Relaxed structures from a DFT study of these cases:
- a 2-atom Zn cluster on bare ZrN(100)
- a single Zn adatom on bare ZrN(100)
- a 3-atom Zn cluster on bare ZrN(100)
- a 4-atom Zn cluster on bare ZrN(100)
- a 5-atom Zn cluster on bare ZrN(100)
- a 6-atom Zn cluster on bare ZrN(100)

They can include metastable forms and reference structures, such as a clean host or a free molecule. Learned potentials proposed many of the starting structures, and made any amorphous part.

A slab (N52Zn2Zr52), relaxed in PBEsol with the first 52 atoms held:
106
Lattice="11.6696 0 0 0 11.6696 0 0 0 25.4" pbc="T T F"
N 0 0 2
Zr 2.244 0.449 2
N 4.488 0.898 2
Zr 6.732 1.346 2
N 8.977 1.795 2
Zr 11.221 2.244 2
N 1.795 2.693 2
Zr 4.04 3.142 2
N 6.284 3.591 2
Zr 8.528 4.04 2
N 10.772 4.488 2
Zr 1.346 4.937 2
N 3.591 5.386 2
Zr 5.835 5.835 2
N 8.079 6.284 2
Zr 10.323 6.732 2
N 0.898 7.181 2
Zr 3.142 7.63 2
N 5.386 8.079 2
Zr 7.63 8.528 2
N 9.874 8.977 2
Zr 0.449 9.425 2
N 2.693 9.874 2
Zr 4.937 10.323 2
N 7.181 10.772 2
Zr 9.425 11.221 2
Zr 0 0 4.289
N 2.244 0.449 4.289
Zr 4.488 0.898 4.289
N 6.732 1.346 4.289
Zr 8.977 1.795 4.289
N 11.221 2.244 4.289
Zr 1.795 2.693 4.289
N 4.04 3.142 4.289
Zr 6.284 3.591 4.289
N 8.528 4.04 4.289
Zr 10.772 4.488 4.289
N 1.346 4.937 4.289
Zr 3.591 5.386 4.289
N 5.835 5.835 4.289
Zr 8.079 6.284 4.289
N 10.323 6.732 4.289
Zr 0.898 7.181 4.289
N 3.142 7.63 4.289
Zr 5.386 8.079 4.289
N 7.63 8.528 4.289
Zr 9.874 8.977 4.289
N 0.449 9.425 4.289
Zr 2.693 9.874 4.289
N 4.937 10.323 4.289
Zr 7.181 10.772 4.289
N 9.425 11.221 4.289
Zr 2.244 0.448 6.557
N 4.489 0.897 6.58
Zr 6.734 1.347 6.557
N 8.977 1.793 6.58
Zr 11.22 2.242 6.555
N 1.795 2.692 6.58
Zr 4.04 3.142 6.558
N 6.284 3.591 6.58
Zr 8.528 4.042 6.555
N 10.772 4.491 6.58
Zr 1.346 4.937 6.557
N 3.59 5.386 6.58
Zr 5.835 5.836 6.557
N 8.079 6.286 6.589
Zr 10.32 6.743 6.561
N 0.896 7.182 6.588
Zr 3.139 7.63 6.555
N 5.389 8.08 6.58
Zr 7.64 8.53 6.561
N 9.874 8.977 6.582
Zr 0.439 9.423 6.561
N 2.69 9.874 6.58
Zr 4.939 10.323 6.555
N 7.183 10.771 6.589
Zr 9.428 11.211 6.561
N -0.001 11.668 6.588
Zr 4.489 0.898 8.731
Zr 8.977 1.795 8.729
Zr 1.796 2.692 8.731
Zr 6.283 3.592 8.731
Zr 10.772 4.488 8.729
Zr 3.59 5.385 8.731
Zr 8.08 6.285 8.741
Zr 0.896 7.182 8.739
Zr 5.386 8.079 8.729
Zr 2.693 9.874 8.729
Zr 7.183 10.771 8.741
Zr -0.001 11.668 8.74
Zr 9.874 8.977 8.789
N 2.245 0.448 8.882
N 6.733 1.348 8.882
N 11.221 2.243 8.88
N 4.04 3.142 8.883
N 8.528 4.041 8.88
N 1.346 4.936 8.882
N 5.834 5.835 8.882
N 10.328 6.711 8.863
N 3.14 7.63 8.88
N 7.607 8.523 8.863
N 0.47 9.429 8.864
N 4.939 10.323 8.88
N 9.422 11.243 8.863
Zn 9.769 8.973 11.648
Zn 9.629 8.974 14.324

A slab (N52Zn3Zr52), relaxed in r2SCAN+rVV10 with the first 52 atoms held:
107
Lattice="11.6696 0 0 0 11.6696 0 0 0 25.4" pbc="T T F"
N 0 0 2
Zr 2.244 0.449 2
N 4.488 0.898 2
Zr 6.732 1.346 2
N 8.977 1.795 2
Zr 11.221 2.244 2
N 1.795 2.693 2
Zr 4.04 3.142 2
N 6.284 3.591 2
Zr 8.528 4.04 2
N 10.772 4.488 2
Zr 1.346 4.937 2
N 3.591 5.386 2
Zr 5.835 5.835 2
N 8.079 6.284 2
Zr 10.323 6.732 2
N 0.898 7.181 2
Zr 3.142 7.63 2
N 5.386 8.079 2
Zr 7.63 8.528 2
N 9.874 8.977 2
Zr 0.449 9.425 2
N 2.693 9.874 2
Zr 4.937 10.323 2
N 7.181 10.772 2
Zr 9.425 11.221 2
Zr 0 0 4.289
N 2.244 0.449 4.289
Zr 4.488 0.898 4.289
N 6.732 1.346 4.289
Zr 8.977 1.795 4.289
N 11.221 2.244 4.289
Zr 1.795 2.693 4.289
N 4.04 3.142 4.289
Zr 6.284 3.591 4.289
N 8.528 4.04 4.289
Zr 10.772 4.488 4.289
N 1.346 4.937 4.289
Zr 3.591 5.386 4.289
N 5.835 5.835 4.289
Zr 8.079 6.284 4.289
N 10.323 6.732 4.289
Zr 0.898 7.181 4.289
N 3.142 7.63 4.289
Zr 5.386 8.079 4.289
N 7.63 8.528 4.289
Zr 9.874 8.977 4.289
N 0.449 9.425 4.289
Zr 2.693 9.874 4.289
N 4.937 10.323 4.289
Zr 7.181 10.772 4.289
N 9.425 11.221 4.289
Zr 2.246 0.438 6.578
N 4.491 0.898 6.62
Zr 6.737 1.355 6.576
N 8.977 1.804 6.609
Zr 11.22 2.242 6.578
N 1.797 2.693 6.617
Zr 4.04 3.149 6.572
Zr 8.52 4.048 6.578
N 10.772 4.489 6.619
Zr 1.349 4.943 6.571
N 3.589 5.387 6.63
Zr 5.837 5.843 6.598
N 8.071 6.285 6.65
Zr 10.318 6.735 6.579
N 0.904 7.181 6.649
Zr 3.148 7.635 6.598
N 5.386 8.077 6.644
Zr 7.626 8.521 6.574
N 9.873 8.979 6.617
Zr 0.459 9.423 6.579
Zr 4.934 10.314 6.574
N 7.179 10.771 6.612
Zr 9.43 11.225 6.577
N 0.004 11.665 6.613
N 6.28 3.599 6.651
N 2.696 9.865 6.652
Zr 11.668 0.001 8.779
Zr 4.492 0.899 8.78
Zr 8.981 1.799 8.774
Zr 1.792 2.683 8.781
Zr 6.289 3.577 8.841
Zr 10.773 4.482 8.78
N 5.804 5.82 8.786
Zr 0.876 7.182 8.841
N 3.139 7.596 8.787
Zr 9.874 8.987 8.778
Zr 7.191 10.789 8.772
N 2.247 0.446 8.922
N 6.735 1.356 8.918
N 11.219 2.246 8.914
N 4.039 3.111 8.858
N 8.54 4.032 8.877
N 1.321 4.918 8.857
Zr 3.572 5.361 8.857
Zr 8.106 6.287 8.866
N 10.323 6.736 8.927
Zr 5.409 8.112 8.887
N 7.643 8.562 8.869
N 0.437 9.435 8.877
Zr 2.687 9.896 8.867
N 4.958 10.349 8.866
N 9.433 11.225 8.915
Zn 6.046 6.028 10.949
Zn 3.235 7.902 10.951
Zn 3.732 5.606 11.718

A slab (N52Zn3Zr52), relaxed in r2SCAN+rVV10 with the first 52 atoms held:
107
Lattice="11.6696 0 0 0 11.6696 0 0 0 25.4" pbc="T T F"
N 0 0 2
Zr 2.244 0.449 2
N 4.488 0.898 2
Zr 6.732 1.346 2
N 8.977 1.795 2
Zr 11.221 2.244 2
N 1.795 2.693 2
Zr 4.04 3.142 2
N 6.284 3.591 2
Zr 8.528 4.04 2
N 10.772 4.488 2
Zr 1.346 4.937 2
N 3.591 5.386 2
Zr 5.835 5.835 2
N 8.079 6.284 2
Zr 10.323 6.732 2
N 0.898 7.181 2
Zr 3.142 7.63 2
N 5.386 8.079 2
Zr 7.63 8.528 2
N 9.874 8.977 2
Zr 0.449 9.425 2
N 2.693 9.874 2
Zr 4.937 10.323 2
N 7.181 10.772 2
Zr 9.425 11.221 2
Zr 0 0 4.289
N 2.244 0.449 4.289
Zr 4.488 0.898 4.289
N 6.732 1.346 4.289
Zr 8.977 1.795 4.289
N 11.221 2.244 4.289
Zr 1.795 2.693 4.289
N 4.04 3.142 4.289
Zr 6.284 3.591 4.289
N 8.528 4.04 4.289
Zr 10.772 4.488 4.289
N 1.346 4.937 4.289
Zr 3.591 5.386 4.289
N 5.835 5.835 4.289
Zr 8.079 6.284 4.289
N 10.323 6.732 4.289
Zr 0.898 7.181 4.289
N 3.142 7.63 4.289
Zr 5.386 8.079 4.289
N 7.63 8.528 4.289
Zr 9.874 8.977 4.289
N 0.449 9.425 4.289
Zr 2.693 9.874 4.289
N 4.937 10.323 4.289
Zr 7.181 10.772 4.289
N 9.425 11.221 4.289
N 0.001 0.003 6.62
Zr 2.253 0.445 6.575
N 4.49 0.897 6.642
Zr 6.725 1.349 6.599
Zr 11.212 2.25 6.575
N 1.797 2.69 6.611
Zr 4.046 3.139 6.575
N 6.283 3.583 6.648
Zr 8.521 4.032 6.578
N 10.764 4.489 6.607
Zr 1.342 4.941 6.577
N 3.589 5.385 6.616
Zr 5.832 5.829 6.578
N 8.078 6.283 6.617
Zr 10.327 6.731 6.577
N 0.903 7.185 6.611
Zr 3.144 7.639 6.58
N 5.386 8.084 6.649
Zr 7.625 8.53 6.573
N 9.873 8.979 6.616
Zr 0.461 9.426 6.576
N 2.702 9.877 6.65
Zr 4.931 10.328 6.599
N 7.181 10.771 6.628
Zr 9.42 11.221 6.574
N 8.968 1.792 6.651
Zr 0 0.003 8.779
N 6.748 1.313 8.78
Zr 8.99 1.802 8.842
Zr 1.779 2.704 8.77
Zr 10.77 4.493 8.773
Zr 3.579 5.384 8.777
Zr 8.087 6.286 8.778
Zr 0.896 7.178 8.777
Zr 5.386 8.055 8.841
Zr 9.884 8.972 8.778
N 4.973 10.321 8.782
N 2.217 0.471 8.864
Zr 4.453 0.922 8.885
N 11.212 2.246 8.917
N 4.005 3.156 8.867
Zr 6.282 3.621 8.864
N 8.534 4.05 8.876
N 1.342 4.944 8.915
N 5.832 5.834 8.928
N 10.322 6.731 8.914
N 3.133 7.62 8.876
N 7.652 8.501 8.856
N 0.453 9.429 8.921
Zr 2.671 9.865 8.867
Zr 7.204 10.753 8.855
N 9.458 11.219 8.856
Zn 6.534 1.533 10.929
Zn 4.684 10.432 10.928
Zn 6.979 10.89 11.702

A slab (N52Zn3Zr52), relaxed in r2SCAN+rVV10 with the first 52 atoms held:
107
Lattice="11.6696 0 0 0 11.6696 0 0 0 25.4" pbc="T T F"
N 0 0 2
Zr 2.244 0.449 2
N 4.488 0.898 2
Zr 6.732 1.346 2
N 8.977 1.795 2
Zr 11.221 2.244 2
N 1.795 2.693 2
Zr 4.04 3.142 2
N 6.284 3.591 2
Zr 8.528 4.04 2
N 10.772 4.488 2
Zr 1.346 4.937 2
N 3.591 5.386 2
Zr 5.835 5.835 2
N 8.079 6.284 2
Zr 10.323 6.732 2
N 0.898 7.181 2
Zr 3.142 7.63 2
N 5.386 8.079 2
Zr 7.63 8.528 2
N 9.874 8.977 2
Zr 0.449 9.425 2
N 2.693 9.874 2
Zr 4.937 10.323 2
N 7.181 10.772 2
Zr 9.425 11.221 2
Zr 0 0 4.289
N 2.244 0.449 4.289
Zr 4.488 0.898 4.289
N 6.732 1.346 4.289
Zr 8.977 1.795 4.289
N 11.221 2.244 4.289
Zr 1.795 2.693 4.289
N 4.04 3.142 4.289
Zr 6.284 3.591 4.289
N 8.528 4.04 4.289
Zr 10.772 4.488 4.289
N 1.346 4.937 4.289
Zr 3.591 5.386 4.289
N 5.835 5.835 4.289
Zr 8.079 6.284 4.289
N 10.323 6.732 4.289
Zr 0.898 7.181 4.289
N 3.142 7.63 4.289
Zr 5.386 8.079 4.289
N 7.63 8.528 4.289
Zr 9.874 8.977 4.289
N 0.449 9.425 4.289
Zr 2.693 9.874 4.289
N 4.937 10.323 4.289
Zr 7.181 10.772 4.289
N 9.425 11.221 4.289
N 0.001 0.004 6.614
Zr 2.256 0.445 6.577
Zr 6.73 1.337 6.571
N 8.974 1.792 6.61
Zr 11.223 2.249 6.577
N 1.798 2.687 6.608
Zr 4.042 3.13 6.577
N 6.287 3.59 6.616
Zr 8.533 4.049 6.576
N 10.773 4.498 6.604
Zr 1.346 4.934 6.578
N 3.592 5.388 6.614
Zr 5.835 5.842 6.571
Zr 10.314 6.742 6.576
N 0.898 7.182 6.616
Zr 3.147 7.638 6.569
N 5.384 8.078 6.635
Zr 7.631 8.538 6.6
N 9.866 8.976 6.65
Zr 0.443 9.428 6.579
Zr 4.945 10.326 6.6
Zr 9.421 11.212 6.571
N 4.493 0.888 6.652
N 8.075 6.293 6.655
N 2.698 9.876 6.653
N 7.182 10.772 6.652
Zr 0 0.012 8.781
Zr 8.99 1.815 8.773
Zr 1.791 2.696 8.779
Zr 6.287 3.592 8.781
Zr 10.778 4.49 8.776
Zr 3.585 5.372 8.78
Zr 0.899 7.174 8.781
N 7.593 8.515 8.779
N 4.94 10.284 8.779
N 2.231 0.46 8.87
Zr 4.481 0.924 8.876
N 6.756 1.371 8.865
N 11.229 2.248 8.927
N 4.043 3.138 8.932
N 8.53 4.051 8.93
N 1.345 4.941 8.926
N 5.832 5.805 8.856
Zr 8.084 6.268 8.853
N 10.338 6.725 8.869
N 3.118 7.609 8.853
Zr 5.367 8.053 8.873
Zr 9.907 8.98 8.874
N 0.451 9.428 8.941
Zr 2.669 9.873 8.853
Zr 7.206 10.809 8.904
N 9.438 11.257 8.865
Zn 7.878 8.674 10.928
Zn 4.969 10.602 10.927
Zn 5.572 8.354 11.709

A slab (N52Zn3Zr52, net moment 0.1 μB), relaxed in r2SCAN+rVV10 with the first 52 atoms held:
107
Lattice="11.6696 0 0 0 11.6696 0 0 0 25.4" pbc="T T F"
N 0 0 2
Zr 2.244 0.449 2
N 4.488 0.898 2
Zr 6.732 1.346 2
N 8.977 1.795 2
Zr 11.221 2.244 2
N 1.795 2.693 2
Zr 4.04 3.142 2
N 6.284 3.591 2
Zr 8.528 4.04 2
N 10.772 4.488 2
Zr 1.346 4.937 2
N 3.591 5.386 2
Zr 5.835 5.835 2
N 8.079 6.284 2
Zr 10.323 6.732 2
N 0.898 7.181 2
Zr 3.142 7.63 2
N 5.386 8.079 2
Zr 7.63 8.528 2
N 9.874 8.977 2
Zr 0.449 9.425 2
N 2.693 9.874 2
Zr 4.937 10.323 2
N 7.181 10.772 2
Zr 9.425 11.221 2
Zr 0 0 4.289
N 2.244 0.449 4.289
Zr 4.488 0.898 4.289
N 6.732 1.346 4.289
Zr 8.977 1.795 4.289
N 11.221 2.244 4.289
Zr 1.795 2.693 4.289
N 4.04 3.142 4.289
Zr 6.284 3.591 4.289
N 8.528 4.04 4.289
Zr 10.772 4.488 4.289
N 1.346 4.937 4.289
Zr 3.591 5.386 4.289
N 5.835 5.835 4.289
Zr 8.079 6.284 4.289
N 10.323 6.732 4.289
Zr 0.898 7.181 4.289
N 3.142 7.63 4.289
Zr 5.386 8.079 4.289
N 7.63 8.528 4.289
Zr 9.874 8.977 4.289
N 0.449 9.425 4.289
Zr 2.693 9.874 4.289
N 4.937 10.323 4.289
Zr 7.181 10.772 4.289
N 9.425 11.221 4.289
Zr 2.247 0.433 6.578
N 4.486 0.891 6.617
Zr 6.73 1.344 6.583
N 8.974 1.794 6.599
Zr 11.217 2.243 6.582
N 1.795 2.695 6.612
Zr 4.037 3.147 6.582
N 6.278 3.598 6.61
Zr 8.525 4.038 6.585
N 10.776 4.491 6.611
Zr 1.349 4.954 6.576
N 3.588 5.394 6.649
Zr 5.822 5.85 6.58
N 8.076 6.285 6.617
Zr 10.334 6.735 6.582
N 0.902 7.183 6.643
Zr 3.142 7.644 6.594
N 5.386 8.08 6.633
Zr 7.617 8.523 6.578
N 9.877 8.975 6.616
Zr 0.467 9.416 6.581
N 2.695 9.877 6.634
Zr 4.927 10.306 6.583
N 7.175 10.767 6.615
Zr 9.426 11.219 6.585
N 0.003 11.662 6.615
Zr 11.667 0.001 8.787
Zr 4.486 0.898 8.788
Zr 8.974 1.792 8.776
Zr 1.793 2.691 8.775
Zr 6.282 3.587 8.779
Zr 10.764 4.484 8.782
Zr 3.586 5.393 8.847
Zr 8.076 6.283 8.787
N 3.149 7.64 8.834
Zr 9.874 8.978 8.783
Zr 7.182 10.772 8.786
N 2.237 0.47 8.884
N 6.729 1.341 8.926
N 11.221 2.245 8.925
N 4.034 3.142 8.927
N 8.523 4.039 8.927
N 1.334 4.911 8.851
N 5.842 5.814 8.867
N 10.317 6.73 8.917
Zr 0.898 7.176 8.881
Zr 5.389 8.079 8.889
N 7.645 8.529 8.892
N 0.435 9.43 8.879
Zr 2.688 9.88 8.885
N 4.947 10.333 8.874
N 9.427 11.217 8.927
Zn 2.203 6.974 11.554
Zn 4.638 7.607 11.681
Zn 2.843 9.396 11.797

A slab (N52Zn3Zr52), relaxed in RPBE with the first 52 atoms held:
107
Lattice="11.6696 0 0 0 11.6696 0 0 0 25.4" pbc="T T F"
N 0 0 2
Zr 2.244 0.449 2
N 4.488 0.898 2
Zr 6.732 1.346 2
N 8.977 1.795 2
Zr 11.221 2.244 2
N 1.795 2.693 2
Zr 4.04 3.142 2
N 6.284 3.591 2
Zr 8.528 4.04 2
N 10.772 4.488 2
Zr 1.346 4.937 2
N 3.591 5.386 2
Zr 5.835 5.835 2
N 8.079 6.284 2
Zr 10.323 6.732 2
N 0.898 7.181 2
Zr 3.142 7.63 2
N 5.386 8.079 2
Zr 7.63 8.528 2
N 9.874 8.977 2
Zr 0.449 9.425 2
N 2.693 9.874 2
Zr 4.937 10.323 2
N 7.181 10.772 2
Zr 9.425 11.221 2
Zr 0 0 4.289
N 2.244 0.449 4.289
Zr 4.488 0.898 4.289
N 6.732 1.346 4.289
Zr 8.977 1.795 4.289
N 11.221 2.244 4.289
Zr 1.795 2.693 4.289
N 4.04 3.142 4.289
Zr 6.284 3.591 4.289
N 8.528 4.04 4.289
Zr 10.772 4.488 4.289
N 1.346 4.937 4.289
Zr 3.591 5.386 4.289
N 5.835 5.835 4.289
Zr 8.079 6.284 4.289
N 10.323 6.732 4.289
Zr 0.898 7.181 4.289
N 3.142 7.63 4.289
Zr 5.386 8.079 4.289
N 7.63 8.528 4.289
Zr 9.874 8.977 4.289
N 0.449 9.425 4.289
Zr 2.693 9.874 4.289
N 4.937 10.323 4.289
Zr 7.181 10.772 4.289
N 9.425 11.221 4.289
N 0 0.003 6.641
Zr 2.253 0.448 6.622
Zr 6.731 1.34 6.618
N 8.977 1.794 6.636
Zr 11.225 2.247 6.619
N 1.798 2.69 6.639
Zr 4.042 3.134 6.624
N 6.286 3.59 6.64
Zr 8.532 4.045 6.617
N 10.774 4.495 6.634
Zr 1.347 4.936 6.621
N 3.592 5.388 6.642
Zr 5.833 5.839 6.616
Zr 10.32 6.742 6.621
N 0.898 7.183 6.64
Zr 3.144 7.634 6.614
Zr 7.63 8.538 6.635
Zr 0.442 9.428 6.623
Zr 4.946 10.326 6.635
Zr 9.421 11.216 6.618
N 4.492 0.891 6.674
N 8.077 6.291 6.671
N 5.385 8.08 6.663
N 9.867 8.977 6.67
N 2.697 9.876 6.67
N 7.181 10.771 6.669
Zr 0.002 0.009 8.836
Zr 8.986 1.808 8.829
Zr 1.795 2.697 8.838
Zr 6.287 3.592 8.834
Zr 10.777 4.49 8.833
Zr 3.587 5.38 8.839
Zr 0.897 7.178 8.836
Zr 4.486 0.912 8.914
Zr 8.086 6.273 8.881
Zr 5.376 8.068 8.907
N 7.611 8.515 8.882
Zr 9.891 8.98 8.912
Zr 2.675 9.876 8.881
N 4.933 10.299 8.882
Zr 7.196 10.795 8.93
N 2.236 0.456 8.97
N 6.753 1.37 8.955
N 11.228 2.248 9.003
N 4.043 3.141 9.007
N 8.53 4.048 9.007
N 1.345 4.94 9.005
N 5.835 5.814 8.953
N 10.33 6.726 8.97
N 3.122 7.619 8.951
N 0.449 9.428 9.018
N 9.438 11.251 8.956
Zn 7.886 8.898 11.278
Zn 5.149 10.724 11.283
Zn 5.4 8.145 11.945

A slab (N52Zn3Zr52), relaxed in PBEsol with the first 52 atoms held:
107
Lattice="11.6696 0 0 0 11.6696 0 0 0 25.4" pbc="T T F"
N 0 0 2
Zr 2.244 0.449 2
N 4.488 0.898 2
Zr 6.732 1.346 2
N 8.977 1.795 2
Zr 11.221 2.244 2
N 1.795 2.693 2
Zr 4.04 3.142 2
N 6.284 3.591 2
Zr 8.528 4.04 2
N 10.772 4.488 2
Zr 1.346 4.937 2
N 3.591 5.386 2
Zr 5.835 5.835 2
N 8.079 6.284 2
Zr 10.323 6.732 2
N 0.898 7.181 2
Zr 3.142 7.63 2
N 5.386 8.079 2
Zr 7.63 8.528 2
N 9.874 8.977 2
Zr 0.449 9.425 2
N 2.693 9.874 2
Zr 4.937 10.323 2
N 7.181 10.772 2
Zr 9.425 11.221 2
Zr 0 0 4.289
N 2.244 0.449 4.289
Zr 4.488 0.898 4.289
N 6.732 1.346 4.289
Zr 8.977 1.795 4.289
N 11.221 2.244 4.289
Zr 1.795 2.693 4.289
N 4.04 3.142 4.289
Zr 6.284 3.591 4.289
N 8.528 4.04 4.289
Zr 10.772 4.488 4.289
N 1.346 4.937 4.289
Zr 3.591 5.386 4.289
N 5.835 5.835 4.289
Zr 8.079 6.284 4.289
N 10.323 6.732 4.289
Zr 0.898 7.181 4.289
N 3.142 7.63 4.289
Zr 5.386 8.079 4.289
N 7.63 8.528 4.289
Zr 9.874 8.977 4.289
N 0.449 9.425 4.289
Zr 2.693 9.874 4.289
N 4.937 10.323 4.289
Zr 7.181 10.772 4.289
N 9.425 11.221 4.289
N 0.001 0.003 6.584
Zr 2.255 0.445 6.556
N 4.492 0.89 6.615
Zr 6.73 1.337 6.553
N 8.975 1.793 6.581
Zr 11.224 2.247 6.552
N 1.798 2.688 6.581
Zr 4.042 3.132 6.556
N 6.286 3.591 6.584
Zr 8.531 4.048 6.554
N 10.773 4.495 6.578
Zr 1.346 4.935 6.553
N 3.591 5.387 6.584
Zr 5.834 5.842 6.552
N 8.075 6.29 6.617
Zr 10.315 6.742 6.556
N 0.898 7.182 6.585
Zr 3.147 7.637 6.551
N 5.385 8.079 6.597
Zr 7.63 8.538 6.58
N 9.868 8.976 6.613
Zr 0.443 9.427 6.558
N 2.697 9.876 6.615
Zr 4.946 10.326 6.579
N 7.183 10.772 6.611
Zr 9.421 11.213 6.553
Zr 0 0.011 8.732
Zr 8.987 1.811 8.728
Zr 1.793 2.694 8.732
Zr 6.286 3.591 8.732
Zr 10.777 4.492 8.729
Zr 3.586 5.373 8.733
Zr 0.898 7.175 8.733
N 2.231 0.46 8.843
Zr 4.482 0.925 8.81
N 6.756 1.372 8.838
N 5.832 5.804 8.833
Zr 8.083 6.267 8.79
N 10.336 6.723 8.843
N 3.116 7.609 8.83
Zr 5.367 8.053 8.805
N 7.596 8.514 8.761
Zr 9.906 8.98 8.809
Zr 2.669 9.872 8.789
N 4.937 10.287 8.761
Zr 7.206 10.809 8.83
N 9.44 11.256 8.838
N 11.228 2.249 8.879
N 4.041 3.14 8.886
N 8.531 4.048 8.883
N 1.344 4.938 8.879
N 0.45 9.428 8.893
Zn 7.892 8.71 10.897
Zn 4.996 10.632 10.899
Zn 5.573 8.359 11.658

A slab (N52Zn4Zr52), relaxed in r2SCAN+rVV10 with the first 52 atoms held:
108
Lattice="11.6696 0 0 0 11.6696 0 0 0 25.4" pbc="T T F"
N 0 0 2
Zr 2.244 0.449 2
N 4.488 0.898 2
Zr 6.732 1.346 2
N 8.977 1.795 2
Zr 11.221 2.244 2
N 1.795 2.693 2
Zr 4.04 3.142 2
N 6.284 3.591 2
Zr 8.528 4.04 2
N 10.772 4.488 2
Zr 1.346 4.937 2
N 3.591 5.386 2
Zr 5.835 5.835 2
N 8.079 6.284 2
Zr 10.323 6.732 2
N 0.898 7.181 2
Zr 3.142 7.63 2
N 5.386 8.079 2
Zr 7.63 8.528 2
N 9.874 8.977 2
Zr 0.449 9.425 2
N 2.693 9.874 2
Zr 4.937 10.323 2
N 7.181 10.772 2
Zr 9.425 11.221 2
Zr 0 0 4.289
N 2.244 0.449 4.289
Zr 4.488 0.898 4.289
N 6.732 1.346 4.289
Zr 8.977 1.795 4.289
N 11.221 2.244 4.289
Zr 1.795 2.693 4.289
N 4.04 3.142 4.289
Zr 6.284 3.591 4.289
N 8.528 4.04 4.289
Zr 10.772 4.488 4.289
N 1.346 4.937 4.289
Zr 3.591 5.386 4.289
N 5.835 5.835 4.289
Zr 8.079 6.284 4.289
N 10.323 6.732 4.289
Zr 0.898 7.181 4.289
N 3.142 7.63 4.289
Zr 5.386 8.079 4.289
N 7.63 8.528 4.289
Zr 9.874 8.977 4.289
N 0.449 9.425 4.289
Zr 2.693 9.874 4.289
N 4.937 10.323 4.289
Zr 7.181 10.772 4.289
N 9.425 11.221 4.289
Zr 2.247 0.436 6.584
Zr 6.728 1.348 6.581
Zr 11.209 2.241 6.586
N 1.795 2.693 6.551
Zr 4.051 3.145 6.586
Zr 8.533 4.037 6.581
Zr 1.344 4.95 6.584
Zr 5.828 5.83 6.583
N 8.078 6.278 6.621
Zr 10.329 6.726 6.583
Zr 3.139 7.626 6.582
N 5.38 8.081 6.622
Zr 7.63 8.528 6.583
N 9.88 8.975 6.622
Zr 0.452 9.429 6.581
Zr 4.932 10.33 6.583
N 7.183 10.777 6.621
Zr 9.432 11.225 6.583
N 4.491 0.897 6.657
N 8.973 1.797 6.665
N 6.287 3.589 6.665
N 10.769 4.489 6.657
N 3.591 5.389 6.657
N 0.899 7.185 6.669
N 2.692 9.87 6.67
N 0 11.666 6.657
Zr 1.795 2.693 8.733
N 2.242 0.453 8.763
N 11.221 2.246 8.774
N 4.04 3.141 8.774
N 1.349 4.933 8.764
Zr 8.075 6.289 8.785
Zr 5.391 8.082 8.785
Zr 9.869 8.973 8.785
Zr 7.185 10.767 8.785
Zr 4.496 0.891 8.912
N 6.745 1.34 8.904
Zr 8.973 1.791 8.86
Zr 6.288 3.595 8.859
N 8.516 4.046 8.903
Zr 10.764 4.495 8.912
Zr 3.596 5.394 8.912
N 5.836 5.846 8.897
N 10.311 6.735 8.893
Zr 0.893 7.183 8.869
N 3.149 7.644 8.901
N 7.63 8.528 8.919
N 0.442 9.411 8.901
Zr 2.697 9.873 8.87
N 4.949 10.321 8.893
N 9.424 11.21 8.897
Zr 11.664 11.661 8.912
Zn 2.195 0.816 10.922
Zn 11.651 2.305 10.93
Zn 3.606 3.079 10.931
Zn 1.395 4.568 10.923
